First-principles data

We ran r²SCAN+rVV10 on the reaction N-H* + Ru(PhEt)(Et-chd) → N-Ru(Et-chd)(PhEt·H)* (Ru(PhEt)(Et-chd) = (1-ethyl-1,4-cyclohexadiene)(ethylbenzene)ruthenium) at a full inhibitor layer of butanal (bound by butanal → C4H8O*; 0.9 per nm²) on amorphous Si3N4 with 4.3 NH2 and 4.3 NH per nm² (1.16 nm² cell) (remark: an unconfirmed saddle; one patch of a glass that a learned potential made; the slab has a lower form) and found that its Bader charge of the reacting N atom at the transition state is -1.60 e, its Bader charge of the reacting H atom at the transition state is 0.28 e, its Bader charge of the reacting Ru atom at the transition state is 0.76 e and its Bader charge of the reacting C atom at the transition state is -0.13 e.